formula; space group; system; method; remark; result
α-KHF2; I4/mcm, No. 140; F vacancy; DFT-HSE06; -; "(1+/1-) level relative to the valence band maximum 6.92 eV; (1+/1-) level's depth below the conduction band minimum 2.48 eV"
MoO3; Pna21, No. 33; Cl substitutional on O, 4a site (0.25, 0.27, 0.04), most favorable growth conditions for the defect; r²SCAN with HSE06 band edges; further charges may be stable; charge-state +1 formation energy (EF at the VB maximum) -1.02 eV
SrPdSi; P213, No. 198; (100) face, Si termination above Sr; DFT-r2SCAN; -; surface energy per unit area 1.17 J/m²
CdZn3Se4; Amm2; Se on Cd's site; r²SCAN+rVV10 with HSE06 band edges; further charges may be stable; "ZPL energy for electron capture by the +1 charge state 1.51 eV; structural relaxation energy after a defect of charge +1 captures an electron 0.56 eV; average phonon energy ⟨ħω⟩ for electron trapping at a defect of charge +1 20 meV; lower bound to the Huang-Rhys S factor for electron capture at a centre in charge state +1 27.9; classical activation energy for non-radiative electron capture by a centre of charge +1 0.40 eV; peak emission energy Eem for electron capture at charge +1 (if radiative) 0.95 eV"